First-principles data

HO₂⁻ binding to [La(H₂O)₉]³⁺ in water to give [La(HO₂)(H₂O)₇]²⁺ with release of 2 H₂O, ligand, in any protonation state: peroxide by PBE0-D3(BJ)/SMD//B3LYP-D4 with no outer waters (remark: the same calculation in ωB97M-V/SMD missed its lab check; the method's mean absolute error on like measurements is 8.8 log units) -> lg K for complex formation at 25 °C 11.3
binding of the C₂H₄NO₂⁻ anion to [Hg(H₂O)₆]²⁺ yielding [Hg(C₂H₅NO₂)(OH)]⁺ + 5 H₂O in water, ligand, in any protonation state: glycinate by PBE0-D3(BJ)/SMD//B3LYP-D4 with no outer waters (remark: the same calculation in ωB97M-V/SMD missed its lab check; the method's mean absolute error on like measurements is 8.8 log units) -> lg K for complex formation at 25 °C 22.8